Formula & Space group & System & Theory & Remark & Net spin moment of the cell [μB] & Largest spin moment on one atom [μB] \\
\hline
rock-salt PbTe & Fm-3m & Bi substituting for Te, 1 in 16 & DFT-PBE & doubtful & 0.006 & 0.001 \\
Hf1 S2 Se2 Zr1 & P3̄m1 & chlorine-for-sulfur substitution, 1 out of 8 & DFT (LDA) & doubtful & 0.010 & 0.001 \\